[RPBE] CaCu5-type Cu5Y (remark: not checked against measurements): ħ²ω_p² (Drude, E ∥ a) = 21.6 eV², squared Drude plasma frequency (ħω_p)² along c = 55.2 eV²
[rev-vdW-DF2] single N adatom on clean tetragonal W2N(001) (β-Mo2N structure) (remark: not checked against measurements; the adatom is metastable, as it's lower once it enters or rearranges the surface; the surface is metastable, as it has a lower form): ΔE_ads from the free atom (negative = exothermic) = -6.087 eV